Calculated properties

Ga-Zn-O in the amorphous phase (Ga:Zn at. ratio 1:2), Zn atom (bonded to 4 O; 3.76 Å from the defect) at an O vacancy (charge 0; the missing O was bonded to 1 Ga and 2 Zn; nearest metals Ga at 1.5 Å, Zn at 1.5 Å, Zn at 1.9 Å, Ga at 3.0 Å and Zn at 3.3 Å) by r2SCAN (remark: not checked against measurements; a learned potential made the glass; with the core hole its sign may differ) => initial-state Zn 1s core-level binding energy shift relative to the Zn average in the defect-free film -0.54 eV, change in the atom's initial-state Zn 1s binding energy on introducing the defect -0.13 eV
amorphous In-Ga-Zn oxide (In:Ga:Zn = 2:1:2), Zn atom (neighbours O at 1.91, 1.97, 2.00 and 2.07 Å; nearest metal Zn at 2.92 Å; 2.37 Å from the defect) at interstitial H (charge +1; as a hydroxyl; nearest metals Zn at 2.4 Å, Zn at 2.4 Å, In at 2.5 Å, In at 2.6 Å and Ga at 2.7 Å) by r2SCAN (remark: not checked against measurements; a learned potential made the glass; without the cell's charged background, about 0.2 eV higher per unit of positive charge; with the core hole its sign may differ) => initial-state Zn 1s core-level binding energy shift relative to the Zn average in the defect-free film 0.36 eV, change in the atom's initial-state Zn 1s binding energy on introducing the defect 0.53 eV
In-Zn-O in the amorphous phase (In:Zn at. ratio 1:1), Zn atom (bonded to 4 O; 2.47 Å from the defect) at interstitial H (charge -1; as a hydroxyl; nearest metals Zn at 2.4 Å, Zn at 2.5 Å, Zn at 2.8 Å, Zn at 2.8 Å and Zn at 2.8 Å) by r2SCAN (remark: not checked against measurements; a learned potential made the glass; it may ionize in a larger cell; metals trap two of the electrons, and in HSE06 such forms are almost never as stable as charge +1; without the cell's charged background, about 0.2 eV higher per unit of positive charge; with the core hole its sign may differ) => initial-state Zn 1s core-level binding energy shift relative to the Zn average in the defect-free film 0.50 eV, change in the atom's initial-state Zn 1s binding energy on introducing the defect 0.42 eV
amorphous In-Zn oxide (In:Zn = 1:5), Zn atom (bonded to 4 O; 2.68 Å from the defect) at interstitial H (charge +1; as a hydroxyl; nearest metals Zn at 2.3 Å, Zn at 2.4 Å, Zn at 2.6 Å, Zn at 2.7 Å and Zn at 2.8 Å) by r2SCAN (remark: not checked against measurements; a learned potential made the glass; includes a lasting rearrangement of the glass; without the cell's charged background, about 0.2 eV higher per unit of positive charge; with the core hole its sign may differ) => initial-state Zn 1s core-level binding energy shift relative to the Zn average in the defect-free film -0.12 eV, change in the atom's initial-state Zn 1s binding energy on introducing the defect -0.19 eV
amorphous Ga-Zn oxide (Ga:Zn = 1:5), Zn atom (bonded to 4 O; 2.32 Å from the defect) at interstitial H (charge -1; as a hydroxyl; nearest metals Zn at 2.3 Å, Zn at 2.3 Å, Ga at 2.4 Å, Zn at 2.4 Å and Zn at 2.6 Å) by r2SCAN (remark: not checked against measurements; a learned potential made the glass; it may ionize in a larger cell; metals trap two of the electrons, and in HSE06 such forms are almost never as stable as charge +1; without the cell's charged background, about 0.2 eV higher per unit of positive charge; with the core hole its sign may differ) => initial-state Zn 1s core-level binding energy shift relative to the Zn average in the defect-free film 0.17 eV, change in the atom's initial-state Zn 1s binding energy on introducing the defect 0.04 eV
amorphous 2:1:3 indium-gallium-zinc oxide, Zn atom (bonded to 3 O; to 4 O without the defect; 1.98 Å from the defect) at an O vacancy holding one H (charge -1; as H on metal; the missing O was bonded to 1 In and 3 Zn; nearest metals In at 1.6 Å, Zn at 2.0 Å, Zn at 2.0 Å, Zn at 2.2 Å and Zn at 3.1 Å) by r2SCAN (remark: not checked against measurements; a learned potential made the glass; it may ionize in a larger cell; metals trap two of the electrons, and in HSE06 such forms are almost never as stable as charge +1; without the cell's charged background, about 0.2 eV higher per unit of positive charge; with the core hole its sign may differ) => initial-state Zn 1s core-level binding energy shift relative to the Zn average in the defect-free film 0.29 eV, change in the atom's initial-state Zn 1s binding energy on introducing the defect 0.71 eV
amorphous 5:1:6 indium-gallium-zinc oxide, Zn atom (neighbours O at 1.94, 2.01 and 2.10 Å; H at 1.58 Å; nearest metal Zn at 2.73 Å; 1.58 Å from the defect) at interstitial H (charge -1; as H on metal; nearest metals Zn at 1.6 Å, In at 2.6 Å, Zn at 2.7 Å, Ga at 3.1 Å and Zn at 3.1 Å) by r2SCAN (remark: not checked against measurements; a learned potential made the glass; usually not the lowest form at this charge; includes a lasting rearrangement of the glass; without the cell's charged background, about 0.2 eV higher per unit of positive charge; with the core hole its sign may differ) => initial-state Zn 1s core-level binding energy shift relative to the Zn average in the defect-free film 0.58 eV, change in the atom's initial-state Zn 1s binding energy on introducing the defect 0.59 eV
amorphous 2:3:1 indium-gallium-zinc oxide, Zn atom (bonded to 4 O; 3.02 Å from the defect) at interstitial H (charge -1; as a hydroxyl; nearest metals Ga at 2.3 Å, In at 2.8 Å, In at 2.8 Å, In at 2.9 Å and Ga at 2.9 Å) by r2SCAN (remark: not checked against measurements; a learned potential made the glass; metals trap two of the electrons, and in HSE06 such forms are almost never as stable as charge +1; includes a lasting rearrangement of the glass; without the cell's charged background, about 0.2 eV higher per unit of positive charge; with the core hole its sign may differ) => initial-state Zn 1s core-level binding energy shift relative to the Zn average in the defect-free film -0.23 eV, change in the atom's initial-state Zn 1s binding energy on introducing the defect 0.16 eV
amorphous Ga-Zn oxide (Ga:Zn = 1:1), Zn atom (bonded to 4 O; 3.63 Å from the defect) at an O vacancy holding one H (charge -1; as H on metal; the missing O was bonded to 1 Ga and 3 Zn; nearest metals Ga at 1.8 Å, Zn at 2.6 Å, Zn at 2.6 Å, Zn at 2.7 Å and Ga at 2.8 Å) by r2SCAN (remark: not checked against measurements; a learned potential made the glass; metals trap two of the electrons; includes a lasting rearrangement of the glass; without the cell's charged background, about 0.2 eV higher per unit of positive charge; with the core hole its sign may differ) => initial-state Zn 1s core-level binding energy shift relative to the Zn average in the defect-free film 0.07 eV, change in the atom's initial-state Zn 1s binding energy on introducing the defect 0.12 eV
In-Zn-O in the amorphous phase (In:Zn at. ratio 1:2), Zn atom (bonded to 4 O; 3.24 Å from the defect) at an O vacancy holding one H (charge -1; as H on metal; the missing O was bonded to 4 Zn; nearest metals Zn at 1.7 Å, Zn at 1.8 Å, Zn at 2.3 Å, Zn at 3.2 Å and Zn at 3.4 Å) by r2SCAN (remark: not checked against measurements; a learned potential made the glass; it may ionize in a larger cell; metals trap two of the electrons, and in HSE06 such forms are almost never as stable as charge +1; includes a lasting rearrangement of the glass; without the cell's charged background, about 0.2 eV higher per unit of positive charge; with the core hole its sign may differ) => initial-state Zn 1s core-level binding energy shift relative to the Zn average in the defect-free film -0.06 eV, change in the atom's initial-state Zn 1s binding energy on introducing the defect 0.22 eV
amorphous In-Ga-Zn oxide (In:Ga:Zn = 1:3:2), Zn atom (bonded to 4 O; 2.82 Å from the defect) at interstitial H (charge -1; as a hydroxyl; nearest metals Ga at 2.3 Å, Zn at 2.4 Å, Zn at 2.7 Å, In at 2.8 Å and Ga at 2.8 Å) by r2SCAN (remark: not checked against measurements; a learned potential made the glass; metals trap two of the electrons, and in HSE06 such forms are almost never as stable as charge +1; includes a lasting rearrangement of the glass; without the cell's charged background, about 0.2 eV higher per unit of positive charge; with the core hole its sign may differ) => initial-state Zn 1s core-level binding energy shift relative to the Zn average in the defect-free film 0.23 eV, change in the atom's initial-state Zn 1s binding energy on introducing the defect -0.10 eV
In-Zn-O in the amorphous phase (In:Zn at. ratio 1:3), Zn atom (bonded to 4 O; 3.40 Å from the defect) at interstitial H (charge -1; as a hydroxyl; nearest metals In at 2.6 Å, Zn at 2.7 Å, In at 2.7 Å, Zn at 2.9 Å and Zn at 2.9 Å) by r2SCAN (remark: not checked against measurements; a learned potential made the glass; it may ionize in a larger cell; metals trap two of the electrons, and in HSE06 such forms are almost never as stable as charge +1; includes a lasting rearrangement of the glass; without the cell's charged background, about 0.2 eV higher per unit of positive charge; with the core hole its sign may differ) => initial-state Zn 1s core-level binding energy shift relative to the Zn average in the defect-free film -0.34 eV, change in the atom's initial-state Zn 1s binding energy on introducing the defect -0.01 eV
amorphous InGaZnO4 of low density (4.75 g/cm³), Zn atom (with a share of the trapped electrons; neighbours O at 1.97, 2.06 and 2.10 Å; nearest metal Ga at 2.45 Å; 2.72 Å from the defect) at interstitial H (charge -1; as a hydroxyl; nearest metals Zn at 2.6 Å, Zn at 2.7 Å, In at 3.0 Å, Ga at 3.5 Å and In at 3.8 Å) by r2SCAN (remark: not checked against measurements; a learned potential made the glass; the structure isn't a minimum in HSE06; metals trap two of the electrons, and in HSE06 such forms are almost never as stable as charge +1; includes a lasting rearrangement of the glass; without the cell's charged background, about 0.2 eV higher per unit of positive charge; with the core hole its sign may differ) => initial-state Zn 1s core-level binding energy shift relative to the Zn average in the defect-free film 0.62 eV, change in the atom's initial-state Zn 1s binding energy on introducing the defect 0.90 eV
amorphous In-Ga-Zn oxide (In:Ga:Zn = 3:2:1), Zn atom (bonded to 5 O; 3.63 Å from the defect) at interstitial H (charge -1; as a hydroxyl; nearest metals Ga at 2.5 Å, Ga at 2.6 Å, Ga at 2.6 Å, In at 2.8 Å and In at 2.8 Å) by r2SCAN (remark: not checked against measurements; a learned potential made the glass; it may ionize in a larger cell; metals trap two of the electrons, and in HSE06 such forms are almost never as stable as charge +1; includes a lasting rearrangement of the glass; without the cell's charged background, about 0.2 eV higher per unit of positive charge; with the core hole its sign may differ) => initial-state Zn 1s core-level binding energy shift relative to the Zn average in the defect-free film -0.22 eV, change in the atom's initial-state Zn 1s binding energy on introducing the defect 0.12 eV
amorphous 1:3:6 indium-gallium-zinc oxide, Zn atom (bonded to 4 O; 3.71 Å from the defect) at an O vacancy (charge +2; the missing O was bonded to 1 Ga and 3 Zn; nearest metals Zn at 2.3 Å, Zn at 2.5 Å, Zn at 2.6 Å, Ga at 2.8 Å and Zn at 3.2 Å) by r2SCAN (remark: not checked against measurements; a learned potential made the glass; includes a lasting rearrangement of the glass; without the cell's charged background, about 0.2 eV higher per unit of positive charge; with the core hole its sign may differ) => initial-state Zn 1s core-level binding energy shift relative to the Zn average in the defect-free film -0.06 eV, change in the atom's initial-state Zn 1s binding energy on introducing the defect -0.04 eV
Ga-Zn-O in the amorphous phase (Ga:Zn at. ratio 5:1), Zn atom (bonded to 4 O; 3.96 Å from the defect) at an O vacancy holding two H (charge +2; as one H on metal and a hydroxyl; the missing O was bonded to 3 Ga; nearest metals Ga at 1.6 Å, Ga at 2.6 Å, Ga at 3.0 Å, Ga at 3.3 Å and Ga at 3.3 Å) by r2SCAN (remark: not checked against measurements; a learned potential made the glass; without the cell's charged background, about 0.2 eV higher per unit of positive charge; with the core hole its sign may differ) => initial-state Zn 1s core-level binding energy shift relative to the Zn average in the defect-free film 0.40 eV, change in the atom's initial-state Zn 1s binding energy on introducing the defect -0.08 eV
amorphous 1:4:1 indium-gallium-zinc oxide, Zn atom (bonded to 4 O; to 5 O without the defect; 3.76 Å from the defect) at interstitial H (charge -1; as a hydroxyl; nearest metals In at 2.4 Å, Ga at 2.5 Å, Ga at 2.7 Å, In at 2.8 Å and In at 2.8 Å) by r2SCAN (remark: not checked against measurements; a learned potential made the glass; metals trap two of the electrons, and in HSE06 such forms are almost never as stable as charge +1; includes a lasting rearrangement of the glass; without the cell's charged background, about 0.2 eV higher per unit of positive charge; with the core hole its sign may differ) => initial-state Zn 1s core-level binding energy shift relative to the Zn average in the defect-free film -0.18 eV, change in the atom's initial-state Zn 1s binding energy on introducing the defect -0.20 eV
amorphous In-Ga-Zn oxide (In:Ga:Zn = 5:1:3), Zn atom (bonded to 4 O; 2.87 Å from the defect) at interstitial H (charge +1; as a hydroxyl; nearest metals In at 2.5 Å, Ga at 2.5 Å, Zn at 2.9 Å, In at 2.9 Å and In at 3.1 Å) by r2SCAN (remark: not checked against measurements; a learned potential made the glass; includes a lasting rearrangement of the glass; without the cell's charged background, about 0.2 eV higher per unit of positive charge; with the core hole its sign may differ) => initial-state Zn 1s core-level binding energy shift relative to the Zn average in the defect-free film 0.51 eV, change in the atom's initial-state Zn 1s binding energy on introducing the defect 0.13 eV
amorphous In-Ga-Zn oxide (In:Ga:Zn = 1:2:1), Zn atom (bonded to 5 O; 3.83 Å from the defect) at interstitial H (charge -1; as H on metal; nearest metals Ga at 1.6 Å, Ga at 1.8 Å, Ga at 2.8 Å, In at 3.0 Å and Ga at 3.2 Å) by r2SCAN (remark: not checked against measurements; a learned potential made the glass; usually not the lowest form at this charge; without the cell's charged background, about 0.2 eV higher per unit of positive charge; with the core hole its sign may differ) => initial-state Zn 1s core-level binding energy shift relative to the Zn average in the defect-free film -0.13 eV, change in the atom's initial-state Zn 1s binding energy on introducing the defect 0.01 eV
amorphous In-Zn oxide (In:Zn = 2:1), Zn atom (bonded to 4 O; 3.68 Å from the defect) at two interstitial H from a split H2 (charge 0; as one H on metal and a hydroxyl; the metals nearest to either H are Zn at 1.8 Å, In at 2.0 Å, Zn at 2.5 Å, In at 2.6 Å and In at 2.6 Å) by r2SCAN (remark: not checked against measurements; a learned potential made the glass; with the core hole its sign may differ) => initial-state Zn 1s core-level binding energy shift relative to the Zn average in the defect-free film 0.07 eV, change in the atom's initial-state Zn 1s binding energy on introducing the defect 0.23 eV
In-Zn-O in the amorphous phase (In:Zn at. ratio 5:1), Zn atom (bonded to 4 O; 3.61 Å from the defect) at interstitial H (charge -1; as H on metal; nearest metals In at 1.9 Å, In at 1.9 Å, In at 3.2 Å, In at 3.2 Å and In at 3.5 Å) by r2SCAN (remark: not checked against measurements; a learned potential made the glass; usually not the lowest form at this charge; includes a lasting rearrangement of the glass; without the cell's charged background, about 0.2 eV higher per unit of positive charge; with the core hole its sign may differ) => initial-state Zn 1s core-level binding energy shift relative to the Zn average in the defect-free film 0.05 eV, change in the atom's initial-state Zn 1s binding energy on introducing the defect -0.02 eV
amorphous 1:1:2 indium-gallium-zinc oxide, Zn atom (bonded to 3 O; to 4 O without the defect; 2.25 Å from the defect) at an O vacancy with one H 3.7 Å away (charge -1; as H on metal; the missing O was bonded to 2 Ga and 1 Zn; the metals nearest to the vacant site are Zn at 1.4 Å, In at 1.9 Å, Zn at 2.3 Å, Ga at 3.0 Å and Zn at 3.3 Å) by r2SCAN (remark: not checked against measurements; a learned potential made the glass; metals trap two of the electrons, and in HSE06 such forms are almost never as stable as charge +1; without the cell's charged background, about 0.2 eV higher per unit of positive charge; with the core hole its sign may differ) => initial-state Zn 1s core-level binding energy shift relative to the Zn average in the defect-free film 0.81 eV, change in the atom's initial-state Zn 1s binding energy on introducing the defect 1.37 eV